Simulation summary

CsAuSb [C2/m, monoclinic]; r2SCAN; density 6.93 g/cm³; energy above competing phases 23 meV/atom
AgWF8 [P21/m, monoclinic]; r2SCAN+U; volume 14 Å³ per atom
manganese(IV) oxyhydroxide [Ama2, orthorhombic]; r2SCAN+U; theoretical band gap 2.4 eV
Nb2NH [P63/mmc, hexagonal]; r2SCAN; density 7.99 g/cm³; cohesive energy 5.76 eV/atom; states at Fermi level 0.24 per eV per atom
Fe2Ir [P-3m1, trigonal]; r2SCAN; energy of formation -0.2 eV per atom
Sr2HfGeO6 [Fm-3m, cubic]; HSE06; theoretical least direct gap 6.43 eV
KTlSe2 [I-4m2, tetragonal]; r2SCAN+rVV10; density 5.56 g/cm³; energy above competing phases 46 meV/atom; cohesive energy 2.93 eV/atom
CsNaV2O6 [P-1]; r2SCAN; theoretical least direct gap 3.52 eV